amorphous Si91H9 at 2.226 g/cm³
functional: r2SCAN+rVV10
remark: a learned potential made the glass
E: 104 GPa
mean bond length: 2.357 Å
energy of formation from the elements: 0.262 eV/atom
p: 0.013 GPa

amorphous silicon-nitrogen (89 at.% Si and 11 at.% N, 2.271 g/cc)
functional: r2SCAN+rVV10
remark: a learned potential made the glass
E: 114 GPa
mean bond length: 2.279 Å
energy of formation from the elements: 0.0946 eV/atom
p: -2.8 GPa